First-principles data

| Crystal | Space group | System | Theory | Remark | θ_min (dislocation core) [°] | max. bond angle in the core region [°] | Minimum relative change in atomic Voronoi volume at the dislocation core, relative to bulk [%] | max[(V_Voronoi − V_bulk)/V_bulk] over core atoms [%] |
|---|---|---|---|---|---|---|---|---|
| GaAs | F-43m | full screw dislocation, 1/2⟨110⟩ dislocation, line along ⟨110⟩, most stable core structure found, dipole array with a core–core distance of 20 Å | r2SCAN meta-GGA | not checked against measurements | 87 | 129 | -4.1 | 8.8 |